Calculated properties

We ran PBE+D3 on trigonal CaCd2P2 (space group P-3m1, no. 164) and found that its electron effective mass m* is 0.12 m_0.
We ran DFT (PBE) on L12-ordered CuPt3 and found that its calculated VBM–CBM gap is 0.00 eV.